## FePS (space group P21/c, No. 14), free carriers (electrons)
HSE06+SOC results
900 K Seebeck coefficient when doped to 1e+18 carriers per cubic centimeter: -645 μV/K
900 K Seebeck coefficient when doped to 1e+19 carriers per cubic centimeter: -561 μV/K
900 K Seebeck coefficient when doped to 1e+20 carriers per cubic centimeter: -365 μV/K
900 K Seebeck coefficient when doped to 1e+21 carriers per cubic centimeter: -183 μV/K

## KCrO3Cl (space group P21/c), holes
HSE06+SOC results
remark: The holes are so heavy that they may hop rather than move in bands, which the calculation assumes
900 K Seebeck coefficient when doped to 1e+18 carriers per cubic centimeter: 878 μV/K
900 K Seebeck coefficient when doped to 1e+19 carriers per cubic centimeter: 680 μV/K
900 K Seebeck coefficient when doped to 1e+20 carriers per cubic centimeter: 481 μV/K
900 K Seebeck coefficient when doped to 1e+21 carriers per cubic centimeter: 282 μV/K

## LuO3Sc (space group P63/mmc, No. 194), p-type carriers
HSE06+SOC results
900 K Seebeck coefficient when doped to 1e+18 carriers per cubic centimeter: 798 μV/K
900 K Seebeck coefficient when doped to 1e+19 carriers per cubic centimeter: 600 μV/K
900 K Seebeck coefficient when doped to 1e+20 carriers per cubic centimeter: 403 μV/K
900 K Seebeck coefficient when doped to 1e+21 carriers per cubic centimeter: 218 μV/K

## Ge2N2Sr3 (space group P21/m, No. 11), free carriers (electrons)
HSE06+SOC results
900 K Seebeck coefficient when doped to 1e+18 carriers per cubic centimeter: -9 μV/K
900 K Seebeck coefficient when doped to 1e+19 carriers per cubic centimeter: -9 μV/K
900 K Seebeck coefficient when doped to 1e+21 carriers per cubic centimeter: -5 μV/K

## 57R-SiC (space group R3m), electrons
r²SCAN+SOC results
900 K Seebeck coefficient when doped to 1e+18 carriers per cubic centimeter: -610 μV/K
900 K Seebeck coefficient when doped to 1e+19 carriers per cubic centimeter: -414 μV/K
900 K Seebeck coefficient when doped to 1e+20 carriers per cubic centimeter: -232 μV/K
900 K Seebeck coefficient when doped to 1e+21 carriers per cubic centimeter: -102 μV/K

## ordered Ba1.5Sr0.5Sn (space group Ibam, No. 72), free carriers (electrons)
r²SCAN+SOC results
remark: The undoped crystal's own electrons and holes change the coefficient by 10 μV/K or more up to 10¹⁸ per cm³ at 300 K, up to 10¹⁹ at 600 K and up to 10²⁰ at 900 K, and the second set's often at heavier doping and lower temperature too. Those values, of which some even have their sign reversed, hang on the gap, and on giving electrons and holes the same relaxation time. r2SCAN usually makes a gap too narrow
900 K Seebeck coefficient when doped to 1e+18 carriers per cubic centimeter: 5 μV/K
900 K Seebeck coefficient when doped to 1e+19 carriers per cubic centimeter: -39 μV/K
900 K Seebeck coefficient when doped to 1e+21 carriers per cubic centimeter: -137 μV/K

## GeTeZr (space group P4/nmm, No. 129), p-type carriers
r²SCAN+SOC results
remark: The undoped crystal's own electrons and holes change the coefficient by 10 μV/K or more up to 10²¹ per cm³ at 300 K, up to 10²¹ at 600 K and up to 10²¹ at 900 K, and the second set's often at heavier doping and lower temperature too. Those values, of which some even have their sign reversed, hang on the overlap, and on giving electrons and holes the same relaxation time. r2SCAN can close a real gap. HSE06 gives these bands no gap
900 K Seebeck coefficient when doped to 1e+18 carriers per cubic centimeter: 1 μV/K
900 K Seebeck coefficient when doped to 1e+19 carriers per cubic centimeter: 1 μV/K
900 K Seebeck coefficient when doped to 1e+20 carriers per cubic centimeter: 1 μV/K

## Ba2BiAlO6 (space group Fm-3m), holes
HSE06+SOC results
900 K Seebeck coefficient when doped to 1e+18 carriers per cubic centimeter: 792 μV/K
900 K Seebeck coefficient when doped to 1e+19 carriers per cubic centimeter: 647 μV/K
900 K Seebeck coefficient when doped to 1e+20 carriers per cubic centimeter: 449 μV/K
900 K Seebeck coefficient when doped to 1e+21 carriers per cubic centimeter: 254 μV/K

## α-O5V2 (space group Pmmn, No. 59), p-type carriers
HSE06+SOC results
900 K Seebeck coefficient when doped to 1e+19 carriers per cubic centimeter: 642 μV/K
900 K Seebeck coefficient when doped to 1e+20 carriers per cubic centimeter: 444 μV/K

## SrP8N14 (space group Cmcm), electrons
HSE06+SOC results
900 K Seebeck coefficient when doped to 1e+18 carriers per cubic centimeter: -639 μV/K
900 K Seebeck coefficient when doped to 1e+19 carriers per cubic centimeter: -441 μV/K
900 K Seebeck coefficient when doped to 1e+20 carriers per cubic centimeter: -248 μV/K
900 K Seebeck coefficient when doped to 1e+21 carriers per cubic centimeter: -89 μV/K

## Ir4Si5 (space group P21/m), electrons
r²SCAN+SOC results
remark: The undoped crystal's own electrons and holes change the coefficient by 10 μV/K or more up to 10²¹ per cm³ at 300 K, up to 10²¹ at 600 K and up to 10²¹ at 900 K, and the second set's often at heavier doping and lower temperature too. Those values hang on the overlap, and on giving electrons and holes the same relaxation time. HSE06 gives these bands no gap
900 K Seebeck coefficient when doped to 1e+18 carriers per cubic centimeter: -3 μV/K
900 K Seebeck coefficient when doped to 1e+19 carriers per cubic centimeter: -3 μV/K
900 K Seebeck coefficient when doped to 1e+20 carriers per cubic centimeter: -3 μV/K

## CoCuS4Zr (space group Imma, No. 74), free carriers (electrons)
HSE06+SOC results
900 K Seebeck coefficient when doped to 1e+18 carriers per cubic centimeter: -448 μV/K
900 K Seebeck coefficient when doped to 1e+19 carriers per cubic centimeter: -458 μV/K
900 K Seebeck coefficient when doped to 1e+20 carriers per cubic centimeter: -280 μV/K
900 K Seebeck coefficient when doped to 1e+21 carriers per cubic centimeter: -135 μV/K

## TiFe4Si3 (space group P4/mmm), electrons
HSE06+SOC results
900 K Seebeck coefficient when doped to 1e+18 carriers per cubic centimeter: 17 μV/K
900 K Seebeck coefficient when doped to 1e+19 carriers per cubic centimeter: -661 μV/K
900 K Seebeck coefficient when doped to 1e+20 carriers per cubic centimeter: -490 μV/K
900 K Seebeck coefficient when doped to 1e+21 carriers per cubic centimeter: -294 μV/K

## Ti3Pt4Sb4 (space group I-42m), electrons
HSE06+SOC results
900 K Seebeck coefficient when doped to 1e+18 carriers per cubic centimeter: -746 μV/K
900 K Seebeck coefficient when doped to 1e+19 carriers per cubic centimeter: -568 μV/K
900 K Seebeck coefficient when doped to 1e+20 carriers per cubic centimeter: -372 μV/K
900 K Seebeck coefficient when doped to 1e+21 carriers per cubic centimeter: -192 μV/K

## antiperovskite AlCSm3, p-type carriers
HSE06 results
900 K Seebeck coefficient when doped to 1e+18 carriers per cubic centimeter: 26 μV/K
900 K Seebeck coefficient when doped to 1e+19 carriers per cubic centimeter: 27 μV/K
900 K Seebeck coefficient when doped to 1e+20 carriers per cubic centimeter: 40 μV/K
900 K Seebeck coefficient when doped to 1e+21 carriers per cubic centimeter: 115 μV/K

## AsTe (space group P-3m1), holes
r²SCAN+SOC results
remark: The undoped crystal's own electrons and holes change the coefficient by 10 μV/K or more up to 10¹⁹ per cm³ at 300 K, up to 10²⁰ at 600 K and up to 10²⁰ at 900 K, and the second set's often at heavier doping and lower temperature too. Those values, of which some even have their sign reversed, hang on the overlap, and on giving electrons and holes the same relaxation time. r2SCAN can close a real gap
900 K Seebeck coefficient when doped to 1e+18 carriers per cubic centimeter: -39 μV/K
900 K Seebeck coefficient when doped to 1e+19 carriers per cubic centimeter: -34 μV/K
900 K Seebeck coefficient when doped to 1e+20 carriers per cubic centimeter: 7 μV/K
900 K Seebeck coefficient when doped to 1e+21 carriers per cubic centimeter: 65 μV/K